cubic ZnTe (110) on top of triclinic Mg2V2O7 (001) by r2SCAN+rVV10 with HSE06 band edges => valence offset (film less substrate) 3.51 eV, conduction offset (film less substrate) 1.32 eV